rev-vdW-DF2 predicts that monoclinic Pb4 S1 Se1 Te2 (Pm, monoclinic) has a density of 7.817 g/cm^3, an average nearest-neighbor distance of 3.022 Å, an a of 4.534 Å, a b-axis lattice constant of 4.459 Å, a c of 12.56 Å and an angle between the a and c axes of the conventional cell of 90.18 °.
MACE-MPA-0 (machine-learned potential) predicts that trigonal TiMoN₂ (titanium molybdenum nitride) (P3̄m1, trigonal) (P-3m1 order with 62% unlike pairs) has a shear modulus (VRH average) of 151.9 GPa, an E_Hill of 396.7 GPa, a highest Γ-point phonon frequency of the simulation cell of 563.0 1/cm, an energy relative to the Cc ordering of -18.77 meV atom⁻¹, a ν_H of 0.306 and an isotropic aggregate V_P of 8.674 km/s.
DFT-PBE gives trigonal Zn₂NiO₃ (zinc nickel oxide) (P3̄m1, trigonal) (-2% biaxial strain in the (0001) plane) an atomic volume of 9.7 Å³ per atom.
DFT-PBEsol predicts that monoclinic RuCoNi intermetallic (Cm, monoclinic) (+2.4% biaxial strain in the (100) plane, other dimensions held) has a total magnetic moment per atom of 0.63 μB per atom.